DFT results

At the mBJ level, P substituting for Se (site 1 of 2) in Mg3Se2Te in Cc (1 in 16) shows a calculated largest gap near E_F of 2.106 eV and a calculated energy of the lowest unoccupied state relative to the highest occupied state of 1.300 eV.
At the r²SCAN level, a neutral As-site vacancy in Ba2GeNAs in #11 (40-atom simulation cell) shows a calculated largest gap near E_F of 0.331 eV and a calculated energy of the lowest unoccupied state relative to the highest occupied state of 0.000 eV.
At the DFT-LDA level, a Sb-for-Se substitution (site 1 of 3) in ordered MoSe0.75Te1.25 in #6 (on 1 of 6 sublattice sites) shows a calculated largest gap near E_F of 0.353 eV and a calculated energy of the lowest unoccupied state relative to the highest occupied state of 0.000 eV.
At the TM level, a Nb-for-Al substitution (site 3 of 3) in aluminum tetraoxycarbide in #36 (12.5% Nb doping) shows a calculated largest gap near E_F of 1.987 eV and a calculated energy of the lowest unoccupied state relative to the highest occupied state of 0.353 eV.
According to GGA-PBEsol, the cadmium mercury telluride Cd6HgTe7 in #1 has a calculated largest gap near E_F of 0.412 eV and a calculated energy of the lowest unoccupied state relative to the highest occupied state of 0.412 eV.
At the HSE level, ordered Ba0.5Ca0.5As in #187 shows a calculated largest gap near E_F of 0.554 eV and a calculated energy of the lowest unoccupied state relative to the highest occupied state of 0.554 eV.
At the WC level, a Cl-for-Br substitution (site 1 of 6) in rubidium gallium bromide RbGaBr6 in #1 (8.33% Cl doping) shows a calculated largest gap near E_F of 2.089 eV and a calculated energy of the lowest unoccupied state relative to the highest occupied state of 2.089 eV.
At the HSE level, a neutral O-site vacancy (3-fold site) in magnesium oxalate in #14 (28-atom simulation cell) (remark: doubtful) shows a calculated largest gap near E_F of 3.206 eV.